rev-vdW-DF2 gives the reaction W((CH3)3CN)2(N(CH3)2)* → W((CH3)3CN)(N(CH3)2)* + (CH3)3CN* on Si-terminated tetragonal WSi2(112) a r(W···N) of the scissile bond in the transition structure of 3.48 Å, a magnitude of the imaginary frequency at the transition state in the rigid-slab approximation of 35 1/cm, a q_Bader(ads) at the TS of -1.36 e and a zero-point energy correction to the forward activation energy of -0.07 eV.